{"formula": "CuAgF6", "sg": "R-3", "xc": "r²SCAN", "lattice parameter a [Å]": 5.027, "lattice constant c [Å]": 13.69}